At the r2SCAN+rVV10 level, K₂LiRhBr₆ in P3̄m1 shows an average Bader charge of K of 0.88 e, an average Bader charge of Li of 0.90 e, an average Bader charge of Rh of 0.71 e and an average Bader charge of Br of -0.56 e.
At the r2SCAN level, MgMn₃Fe₃P₄ in P6̄m2 shows an average Bader charge of Mg of 1.67 e, an average Bader charge of Mn of 0.75 e, an average Bader charge of Fe of 0.15 e and an average Bader charge of P of -1.10 e.
According to r2SCAN, Y2Pt4In3Ge in P-4m2 has an average Bader charge of Y of 1.81 e, an average Bader charge of Pt of -1.23 e, an average Bader charge of In of 0.45 e and an average Bader charge of Ge of -0.07 e.
According to r2SCAN+U, Ca₂NiCoSi₄O₁₂ in C2 has an average Bader charge of Ca of 1.64 e, an average Bader charge of Ni of 1.40 e, an average Bader charge of Co of 1.46 e, an average Bader charge of Si of 3.32 e and an average Bader charge of O of -1.62 e.
At the r2SCAN level, RuO(PO₄) in C2/c shows an average Bader charge of Ru of 2.28 e, an average Bader charge of P of 3.89 e and an average Bader charge of O of -1.23 e.
According to r2SCAN+rVV10, HgZn₂In₂I₆ in P1̄ has an average Bader charge of Hg of -0.05 e, an average Bader charge of Zn of 0.79 e, an average Bader charge of In of 0.67 e and an average Bader charge of I of -0.48 e.
According to r2SCAN+rVV10, K₈SnP₄ in Fd3̄m has an average Bader charge of K of 0.73 e, an average Bader charge of Sn of 0.76 e and an average Bader charge of P of -1.64 e.
At the r2SCAN+rVV10 level, BaCaSnCl₆ in P3̄1c shows an average Bader charge of Ba of 1.65 e, an average Bader charge of Ca of 1.60 e, an average Bader charge of Sn of 1.36 e and an average Bader charge of Cl of -0.77 e.
At the r2SCAN+rVV10 level, Cs₂MgZnSb₂ in Ibam shows an average Bader charge of Cs of 0.68 e, an average Bader charge of Mg of 1.54 e, an average Bader charge of Zn of 0.33 e and an average Bader charge of Sb of -1.61 e.
At the r2SCAN level, ScCo₂CP in Cmcm shows an average Bader charge of Sc of 1.71 e, an average Bader charge of Co of 0.17 e, an average Bader charge of C of -1.35 e and an average Bader charge of P of -0.70 e.
At the r2SCAN+rVV10 level, C3H9BF3P in P21/m shows an average Bader charge of C of -0.73 e, an average Bader charge of H of 0.08 e, an average Bader charge of B of 2.23 e, an average Bader charge of P of 1.82 e and an average Bader charge of F of -0.87 e.
At the r2SCAN level, La₅In₂Si₂ in Cmce shows an average Bader charge of La of 1.20 e, an average Bader charge of In of -1.39 e and an average Bader charge of Si of -1.61 e.